Calculated properties

crystal & symmetry & system & method & remark & net spin magnetization integrated over the cell [μ_B] \\
\hline
CrAl & Fd-3m & Fe substituting for Cr, 1 in 16 & r²SCAN & doubtful: the k-mesh, or the interpolation on it, may be too coarse & 0.154 \\